Calculated properties

When INSr2 in R-3m, rhombohedral is calculated with r2SCAN, the arithmetic mean of the Voigt and Reuss shear moduli is 28.10 GPa, the VRH Young's modulus is 70.04 GPa, the elastic stiffness c11 is 89.28 GPa, the elastic stiffness c12 is 30.13 GPa and the elastic stiffness c13 is 22.80 GPa.